Simulation summary

1. Ge3PbC6 (R3m): rev-vdW-DF2 formation energy 0.84 eV per atom